Computed values

Q: What does PBEsol give for LaLiCu2Ni2 [P-3m1] (+2% biaxial strain in the (10-10) plane)?
A: The calculated E_gap is 0.00 eV.

Task: estimate the SevenNet-l3i5 (machine-learned potential) result for NaUO4 [R-3m] (remark: without LO-TO splitting).
Answer: maximum zone-center phonon frequency (no LO-TO splitting) 767 cm-1